formula & symmetry & case & theory & remark & result \\
\hline
TaW$_{3}$S$_{5}$Se$_{3}$ & P3m1 & Sb$_\text{W}$ center (site 1 of 3), substitution level 1/9 & rVV10 & - & density of states within about 0.4 eV of the Fermi energy 0.292 states/eV per atom \\
Co$_{3}$Ni$_{7}$ & C2/m & V$_\text{Ni}^{0}$ center (site 4 of 4), 30-atom host supercell & PBEsol & - & density of states within about 0.4 eV of the Fermi energy 1.258 states/eV per atom; spin polarisation near the Fermi level -69.66 %; cell spin magnetic moment 28.44 Bohr magnetons; maximum spin magnetic moment on a single atom 1.823 Bohr magnetons \\
Sc$_{5}$Se$_{4}$ & I4/m & P$_\text{Se}$ center, substitution level 1/12 & PBEsol & - & density of states within about 0.4 eV of the Fermi energy 0.791 states/eV per atom \\
SrCa$_{2}$LaIr & P4/mmm & Sc$_\text{Sr}$ center, 16.7% Sc-doped & r2SCAN & - & density of states within about 0.4 eV of the Fermi energy 0.742 states/eV per atom \\
orthorhombic PtSi & Pnma & - & LDA & - & density of states within about 0.4 eV of the Fermi energy 0.244 states/eV per atom \\
HfTaNbC3 & P4mm & neutral C vacancy (next to 1 Hf, 4 Nb and 1 Ta), 48-atom cell & MS-PBEl & - & density of states within about 0.4 eV of the Fermi energy 0.290 states/eV per atom \\
LiSnS$_{2}$ & R$\bar{3}$m & Li$_\text{i}^{0}$ center, 28-atom host supercell & LDA & doubtful: the cells may differ in a second way, such as a distortion that only some of them made, so their differences needn't come from the stated change & density of states within about 0.4 eV of the Fermi energy 0.190 states/eV per atom \\
Mg$_{4}$Zr$_{5}$ & I4/mmm & Zr$_\text{Mg}^{0}$ center, 27-atom host supercell & HSE06 & - & density of states within about 0.4 eV of the Fermi energy 0.803 states/eV per atom \\
VSn2TaTe7Se & Pm & - & r2SCAN+D3(BJ) & - & density of states within about 0.4 eV of the Fermi energy 0.462 states/eV per atom; alloy formation enthalpy from the P2/m parent compounds VSn$_{2}$TaSe$_{8}$ and VSn$_{2}$TaTe$_{8}$ 29.46 meV per atom \\
TiTa$_{2}$W$_{5}$ & I4/mmm & - & HSE06 & - & density of states within about 0.4 eV of the Fermi energy 0.728 states/eV per atom \\
SrMg7Al5 & Cm & - & optPBE-vdW & - & density of states within about 0.4 eV of the Fermi energy 0.398 states/eV per atom \\
ScPt12Sn3 & P4/mmm & - & rMS-RPBEl & - & density of states within about 0.4 eV of the Fermi energy 0.419 states/eV per atom \\
Nb$_{6}$MoRu & I4/mmm & Au$_\text{Ru}$ center, substitution level 1/4 & HSE12s & - & density of states within about 0.4 eV of the Fermi energy 0.593 states/eV per atom \\
Rh2ZnSn4 & R-3m & neutral Sn-on-Zn antisite, 28-atom cell & r2SCAN+SOC & - & density of states within about 0.4 eV of the Fermi energy 0.396 states/eV per atom \\
La2Rh2Au & Cmmm & neutral Au vacancy, 25-atom cell & AM05 & - & density of states within about 0.4 eV of the Fermi energy 0.622 states/eV per atom \\
Si$_{5}$C & P2/m & As$_\text{C}$ center, substitution level 1/4 & GFN1-xTB (tight binding) & - & density of states within about 0.4 eV of the Fermi energy 0.158 states/eV per atom \\
D022 NbAl$_{3}$ & - & Ag$_\text{Al}$ center (site 1 of 2), substitution level 1/27 & rMS-RPBEl & - & density of states within about 0.4 eV of the Fermi energy 0.271 states/eV per atom \\
Ta5Mo & P-3m1 & Mn substituting for Mo, 1 in 6 & r2SCAN & - & density of states within about 0.4 eV of the Fermi energy 1.051 states/eV per atom \\
HfPdGe & P6$_{3}$mc & - & LDA & - & density of states within about 0.4 eV of the Fermi energy 0.262 states/eV per atom \\
Ca3LaY3Te8 & R-3m & neutral Te-on-Ca antisite, 30-atom cell & r2SCAN & doubtful: the cell, or its vacuum, may be too small for this result & density of states within about 0.4 eV of the Fermi energy 0.247 states/eV per atom \\
KBaTa$_{2}$O$_{6}$ & I4/mmm & N$_\text{O}$ center, substitution level 1/18 & HSE06 & - & density of states within about 0.4 eV of the Fermi energy 0.136 states/eV per atom \\
Mo5CuAl2 & P-4m2 & - & N12 & - & density of states within about 0.4 eV of the Fermi energy 0.643 states/eV per atom \\
SiSn & Fmmm & neutral Sn vacancy, 32-atom cell & PBEsol & - & density of states within about 0.4 eV of the Fermi energy 0.244 states/eV per atom \\
LaAlGe & P-6m2 & neutral La vacancy, 24-atom cell & PBEsol & - & density of states within about 0.4 eV of the Fermi energy 0.420 states/eV per atom \\
Fe$_{8}$Zn & I4/mmm & V$_\text{Fe}^{0}$ center (14-fold site), 27-atom host supercell & HSE06 & - & density of states within about 0.4 eV of the Fermi energy 0.391 states/eV per atom; spin polarisation near the Fermi level -43.67 %; cell spin magnetic moment 64.02 Bohr magnetons; maximum spin magnetic moment on a single atom 3.045 Bohr magnetons \\
Sr$_{2}$Mg$_{6}$Sn$_{3}$ & P31m & Mg$_\text{Sn}^{0}$ center, 33-atom host supercell & HSE06 & - & density of states within about 0.4 eV of the Fermi energy 0.304 states/eV per atom \\
Ta5W2 & R-3m & neutral Ta-on-W antisite, 28-atom cell & HISS & - & density of states within about 0.4 eV of the Fermi energy 0.741 states/eV per atom \\
MgRh$_{2}$NiN & P4/mmm & V$_\text{Mg}^{0}$ center, 30-atom host supercell & PBEsol & - & density of states within about 0.4 eV of the Fermi energy 0.764 states/eV per atom \\
Ca$_{3}$RhGa$_{3}$Ge$_{2}$ & P$\bar{6}$2m & V$_\text{Ge}^{0}$ center, 27-atom host supercell & r2SCAN & - & density of states within about 0.4 eV of the Fermi energy 0.443 states/eV per atom \\
Hf$_{5}$Mo$_{5}$Ge$_{6}$ & P321 & V$_\text{Mo}^{0}$ center (13-fold site), 32-atom host supercell & HSE06 & - & density of states within about 0.4 eV of the Fermi energy 0.439 states/eV per atom \\
W2TiMoS8 & Pmm2 & P substituting for S (next to 2 Mo and 1 W), 1 in 32 & r2SCAN+D3(BJ) & - & density of states within about 0.4 eV of the Fermi energy 0.312 states/eV per atom \\
SrHfP$_{2}$ & R3m & Li$_\text{i}^{0}$ center, 28-atom host supercell & PBEsol & - & density of states within about 0.4 eV of the Fermi energy 0.220 states/eV per atom \\